DFT results

amorphous SiO2 with 4.1 OH per nm², carrying the product of O-H* + Ru(dmpd)2 → O-Ru(dmpd)* + Hdmpd, H2 adsorbed, 1.45 nm² cell
functional: r2SCAN+rVV10
remark: not checked against measurements; one patch of a glass that a learned potential made; the precursor's own reaction is doubtful; the slab has a lower form
energy of molecular adsorption, with negative values meaning bound: -0.60 eV

amorphous WO3 with 4.1 OH per nm² (a model of tungsten's native oxide), reaction O-H* + Ru(EtCp)(NC4H4) → O-Ru(EtCp)* + pyrrole (Ru(EtCp)(NC4H4) = (ethylcyclopentadienyl)(pyrrolyl)ruthenium), 1.46 nm² cell, gas at 10 Pa
functional: transition-state theory on HSE06-D3(BJ)//r2SCAN+rVV10
remark: not checked against measurements; one patch of a glass that a learned potential made
Arrhenius activation energy for product desorption into the gas phase at 250 °C: 0.72 eV
log10(k_des/s⁻¹) of the gaseous product at 250 °C: 10.7

AgSbTe2 in P4/mmm, r2SCAN structure
functional: LAK
remark: without dispersion, so weakly bound layers or chains may lie too far apart; the lattice has imaginary phonons at 295 K in one or more functionals
mean Fermi velocity vF: 8.36 ×10⁵ m/s

(100) surface of Si0.5Ge0.5 in the 2×1 reconstruction with one H at each end of every dimer, etch step (*Si)Si(OH)3 + H2O(g) + H2O(g) → *SiH + H2O(g) + Si(OH)4(g) (H2O breaking the last Si-Si back bond, with a second H2O as the proton's relay; once the site has reacted with 2 H2O), starting coordination of the Si site: 3 O at 1.63, 1.64, 1.65 Å + 1 Si at 2.36 Å, scissile bond 2.36 Å, A_cell = 1.22 nm²
functional: transition-state theory on r2SCAN+rVV10
remark: this method missed its lab check on barriers; one random arrangement of the alloy
log10(k/s⁻¹) for barrier crossing from the adsorbed state at 25 °C: -3.7
log10(k/s⁻¹) for barrier crossing from the adsorbed state at 250 °C: 3.1
log10(k/s⁻¹) for barrier crossing from the adsorbed state at 600 °C: 6.8

melt-quenched amorphous InGaZnO4 (quench rate 270 K/ps), In atom (bonded to 5 O; 3.60 Å from the defect) at an O vacancy (charge +2; the missing O was bonded to 1 In, 1 Ga and 2 Zn; nearest metals In at 2.4 Å, Zn at 2.4 Å, Ga at 2.6 Å, Zn at 3.0 Å and Zn at 3.2 Å)
functional: HSE06 on r2SCAN geometries
remark: such values missed their lab check, which had only other elements; a learned potential made the glass; the sign means little, as η is near 1
indium-115 quadrupolar coupling C_Q: 218 MHz

gaseous MoCpCl(CO)2, name: dicarbonylchloro(cyclopentadienyl)molybdenum
functional: ωB97M-V//ωB97X-D3(BJ)
remark: a ground state's spin is unsure
E(triplet) − E(singlet): 0.06 eV

reaction Ir(EtCp)(chd)* → Ir(cyclo[CH2CHCHCHCHCH])(EtCp)* + H* on Ir(211), chd: 1,3-cyclohexadiene
functional: r2SCAN+rVV10//rev-vdW-DF2
remark: the same calculation in rev-vdW-DF2 missed its lab check; DFT didn't follow the whole path
forward activation barrier from the adsorbed reactant: 0.15 eV
energy of the activated complex relative to the reactant in the gas phase: -5.53 eV

O–H bond scission in adsorbed OH on Rh(211) with an O precoverage of 7.5 × 10^14 cm⁻², slab cell with a surface area of 1.07 nm²
functional: rev-vdW-DF2
remark: not checked against measurements
ΔE_rxn (species adsorbed separately): 0.88 eV

wurtzite GaN in P63mc, Al on Ga's site next to interstitial F, in its lowest form at each charge
functional: DFT-HSE06
remark: not checked against measurements
lowest principal elastic dipole moment at charge +1 and EF = Ev (positive sign: defect expands the lattice): 7.2 eV
intermediate principal value of the elastic dipole tensor (positive = expansive) for charge state +1, Fermi level at the VBM: 8.8 eV
highest elastic dipole principal value for the defect with charge +1, Fermi level at the top of the valence band (expansion positive): 18.6 eV

Pca2₁ ZrO2, (001) film, +1% biaxial strain, homogeneous switching via the tetragonal phase
functional: DFT (LDA)
remark: not checked against measurements
polarization switching barrier: 44.0 meV per formula unit
spontaneous polarization Ps (half the switched charge along c): 53.4 μC cm⁻²

perovskite BaTiO3, (001) film at +3% biaxial strain, space group Amm2, pseudocubic axes a ≤ b, single domain at 0 K and fixed strain
functional: r2SCAN+rVV10 with PBEsol's Born charges and ε∞
remark: this method missed its lab check; the cell is polar, so this may be a frozen ferroelectric's response
large-signal out-of-plane permittivity over ±1 MV/cm: 70.6
P_ind normal to the film (E = 1 MV/cm): 6.16 μC cm⁻²
electrostatic energy density stored at 1 MV/cm along the film normal: 3.01 J/cm³

Sn on In's site beside a vacancy of Se in free-standing monolayer InSe
functional: dielectric-dependent range-separated hybrid r2SCAN
remark: such values missed their lab check
ε(1+/0) − Ev: 1.59 eV
Ec − ε(1+/0): 1.59 eV
defect level ε(+1/0) with respect to the vacuum level: -5.36 eV
ε(0/1−) − Ev: 2.13 eV
Ec − ε(0/1−): 1.05 eV
defect level ε(0/-1) with respect to the vacuum level: -4.82 eV